{"formula": "isolated neutral He–I diatomic system", "case": "lowest-energy spin-unrestricted solution found", "xc": "scalar-relativistic r2SCAN", "number of unpaired electrons (nα − nβ) at r = 2.4 Å": 1, "number of unpaired electrons (nα − nβ) at r = 2.6 Å": 1, "number of unpaired electrons (nα − nβ) at r = 2.8 Å": 1, "number of unpaired electrons (nα − nβ) at r = 3 Å": 1}
{"formula": "isolated neutral Na–Os diatomic system", "case": "lowest-energy spin-unrestricted solution found", "xc": "scalar-relativistic ωB97M-V", "remark": "unlike r2SCAN's", "number of unpaired electrons (nα − nβ) at r = 0.6 Å": 1, "number of unpaired electrons (nα − nβ) at r = 0.9 Å": 1}
{"formula": "isolated neutral Ni–Sb diatomic system", "case": "lowest-energy spin-unrestricted solution found", "xc": "scalar-relativistic r2SCAN", "number of unpaired electrons (nα − nβ) at r = 0.7 Å": 1, "number of unpaired electrons (nα − nβ) at r = 0.8 Å": 1, "number of unpaired electrons (nα − nβ) at r = 0.9 Å": 1, "number of unpaired electrons (nα − nβ) at r = 1 Å": 1, "number of unpaired electrons (nα − nβ) at r = 1.1 Å": 1, "number of unpaired electrons (nα − nβ) at r = 1.2 Å": 3}
{"formula": "isolated Tl⁰–Tl⁰ atom pair", "case": "lowest-energy spin-unrestricted solution found", "xc": "scalar-relativistic PBE0", "remark": "unlike r2SCAN's", "number of unpaired electrons (nα − nβ) at r = 0.6 Å": 4}
{"formula": "an isolated pair of neutral H and Al atoms", "case": "lowest electronic state found, spin-unrestricted", "xc": "scalar-relativistic ωB97M-V", "remark": "unlike r2SCAN's", "number of unpaired electrons (nα − nβ) at r = 0.5 Å": 0.00}
{"formula": "isolated neutral Tc–Ru diatomic system", "case": "lowest-energy spin-unrestricted solution found", "xc": "scalar-relativistic r2SCAN", "number of unpaired electrons (nα − nβ) at r = 0.8 Å": 3, "number of unpaired electrons (nα − nβ) at r = 0.9 Å": 3, "number of unpaired electrons (nα − nβ) at r = 1 Å": 3, "number of unpaired electrons (nα − nβ) at r = 1.1 Å": 3, "number of unpaired electrons (nα − nβ) at r = 1.2 Å": 3, "number of unpaired electrons (nα − nβ) at r = 1.3 Å": 3}
{"formula": "isolated neutral Nb–Ag diatomic system", "case": "lowest-energy spin-unrestricted solution found", "xc": "scalar-relativistic LDA", "remark": "unlike r2SCAN's", "number of unpaired electrons (nα − nβ) at r = 0.35 Å": 2, "number of unpaired electrons (nα − nβ) at r = 0.5 Å": 4}
{"formula": "isolated neutral Cr–Pd diatomic system", "case": "lowest-energy spin-unrestricted solution found", "xc": "scalar-relativistic ωB97M-V", "remark": "unlike r2SCAN's", "number of unpaired electrons (nα − nβ) at r = 1.4 Å": 2}
{"formula": "isolated neutral In–Xe diatomic system", "case": "lowest-energy spin-unrestricted solution found", "xc": "scalar-relativistic r2SCAN", "number of unpaired electrons (nα − nβ) at r = 0.35 Å": 1, "number of unpaired electrons (nα − nβ) at r = 0.4 Å": 1, "number of unpaired electrons (nα − nβ) at r = 0.45 Å": 1, "number of unpaired electrons (nα − nβ) at r = 0.5 Å": 1, "number of unpaired electrons (nα − nβ) at r = 0.7 Å": 5, "number of unpaired electrons (nα − nβ) at r = 0.8 Å": 3}
{"formula": "isolated neutral Mn–Zr diatomic system", "case": "lowest-energy spin-unrestricted solution found", "xc": "scalar-relativistic r2SCAN", "number of unpaired electrons (nα − nβ) at r = 0.25 Å": 1, "number of unpaired electrons (nα − nβ) at r = 0.3 Å": 3, "number of unpaired electrons (nα − nβ) at r = 0.35 Å": 3, "number of unpaired electrons (nα − nβ) at r = 0.4 Å": 3, "number of unpaired electrons (nα − nβ) at r = 0.45 Å": 3, "number of unpaired electrons (nα − nβ) at r = 0.5 Å": 1}
{"formula": "isolated neutral Rb–Y diatomic system", "case": "lowest-energy spin-unrestricted solution found", "xc": "scalar-relativistic r2SCAN", "remark": "spin-contaminated, so the true ground state's may differ", "number of unpaired electrons (nα − nβ) at r = 0.3 Å": 0.00, "number of unpaired electrons (nα − nβ) at r = 1.2 Å": 0.00, "number of unpaired electrons (nα − nβ) at r = 1.3 Å": 0.00, "number of unpaired electrons (nα − nβ) at r = 1.4 Å": 0.00, "number of unpaired electrons (nα − nβ) at r = 1.5 Å": 0.00}
{"formula": "isolated neutral Cl–Ta diatomic system", "case": "lowest-energy spin-unrestricted solution found", "xc": "scalar-relativistic CCSD(T)", "remark": "unlike r2SCAN's", "number of unpaired electrons (nα − nβ) at r = 0.7 Å": 0.00, "number of unpaired electrons (nα − nβ) at r = 1.2 Å": 2, "number of unpaired electrons (nα − nβ) at r = 1.3 Å": 2, "number of unpaired electrons (nα − nβ) at r = 1.4 Å": 2, "number of unpaired electrons (nα − nβ) at r = 1.5 Å": 2, "number of unpaired electrons (nα − nβ) at r = 1.6 Å": 2}
{"formula": "an isolated pair of neutral H and Cl atoms", "case": "lowest electronic state found, spin-unrestricted", "xc": "scalar-relativistic r2SCAN", "number of unpaired electrons (nα − nβ) at r = 0.05 Å": 0.00, "number of unpaired electrons (nα − nβ) at r = 0.07 Å": 0.00, "number of unpaired electrons (nα − nβ) at r = 0.1 Å": 0.00, "number of unpaired electrons (nα − nβ) at r = 0.125 Å": 0.00, "number of unpaired electrons (nα − nβ) at r = 0.15 Å": 0.00, "number of unpaired electrons (nα − nβ) at r = 0.2 Å": 0.00}
{"formula": "isolated neutral Tc–Te diatomic system", "case": "lowest-energy spin-unrestricted solution found", "xc": "scalar-relativistic Hartree-Fock", "remark": "unlike r2SCAN's", "number of unpaired electrons (nα − nβ) at r = 1.3 Å": 3, "number of unpaired electrons (nα − nβ) at r = 1.4 Å": 5, "number of unpaired electrons (nα − nβ) at r = 1.5 Å": 5, "number of unpaired electrons (nα − nβ) at r = 1.6 Å": 5}
{"formula": "isolated neutral Cs–Pb diatomic system", "case": "lowest-energy spin-unrestricted solution found", "xc": "scalar-relativistic r2SCAN", "number of unpaired electrons (nα − nβ) at r = 0.4 Å": 1, "number of unpaired electrons (nα − nβ) at r = 0.45 Å": 1, "number of unpaired electrons (nα − nβ) at r = 0.5 Å": 1, "number of unpaired electrons (nα − nβ) at r = 0.6 Å": 1, "number of unpaired electrons (nα − nβ) at r = 0.7 Å": 3, "number of unpaired electrons (nα − nβ) at r = 0.8 Å": 5}
{"formula": "an isolated pair of neutral Al and Pd atoms", "case": "lowest electronic state found, spin-unrestricted", "xc": "scalar-relativistic Hartree-Fock", "remark": "unlike r2SCAN's", "number of unpaired electrons (nα − nβ) at r = 1 Å": 3}